SrY3Zn2 (P4/mmm) by SCAN+rVV10 => DOS near EF (about ±0.2 eV) 1.302 states/eV per atom
Mg3GaC (Pm-3m) by r2SCAN => DOS near EF (about ±0.2 eV) 0.326 states/eV per atom, Drude plasma energy ħω_p averaged over directions 6.002 eV, orientationally averaged ρλ figure of merit 11.94 10⁻¹⁶ Ω m²
PtSi₂Ti₂ (Immm) by LAK => DOS near EF (about ±0.2 eV) 0.640 states/eV per atom
CoLaNiP₂ (I4̄m2) by PBEsol => DOS near EF (about ±0.2 eV) 0.881 states/eV per atom, spin polarisation near the Fermi level -28.22 %, Hill shear modulus 45.83 GPa, VRH-averaged elastic modulus E 121.4 GPa, c11 240.3 GPa, c12 61.45 GPa
HfZrInAl (P4mm) by HSE06 => DOS near EF (about ±0.2 eV) 0.538 states/eV per atom, avg. Fermi velocity vF 5.021 10⁵ m/s, Hill shear modulus 63.47 GPa, VRH-averaged elastic modulus E 159.0 GPa, c11 198.1 GPa, c12 63.48 GPa
SiTi (P4/mmm), on the lattice of TiAl by HSE06 => DOS near EF (about ±0.2 eV) 0.405 states/eV per atom
ZrCu6Al (P4/mmm) by LDA => DOS near EF (about ±0.2 eV) 0.577 states/eV per atom
Ag₄Cd (Immm), on the lattice of Ag4Zn by HSE06 => DOS near EF (about ±0.2 eV) 0.218 states/eV per atom
MoPt3 (R-3m) by PBEsol => DOS near EF (about ±0.2 eV) 0.836 states/eV per atom, avg. Fermi velocity vF 5.236 10⁵ m/s
CuInNi₂ (I4/mmm) by PBEsol => DOS near EF (about ±0.2 eV) 0.369 states/eV per atom, avg. Fermi velocity vF 6.625 10⁵ m/s, Hill shear modulus 60.48 GPa, VRH-averaged elastic modulus E 161.8 GPa, c11 223.8 GPa, c12 123.6 GPa
AlIrRhTi (I4̄m2) by vdW-DF3-opt2 => DOS near EF (about ±0.2 eV) 0.277 states/eV per atom, avg. Fermi velocity vF 6.046 10⁵ m/s
MnFeS2 (P-4m2) by rVV10 (remark: doubtful) => DOS near EF (about ±0.2 eV) 0.642 states/eV per atom, avg. Fermi velocity vF 1.021 10⁵ m/s, spin polarisation near the Fermi level 49.61 %, Hill shear modulus 20.38 GPa, VRH-averaged elastic modulus E 50.53 GPa, c11 81.91 GPa